compound & symmetry & method & formation energy [eV per atom] \\
\hline
MgZnO$_2$ & R-3m, rhombohedral & DFT-r2SCAN & -2.25 \\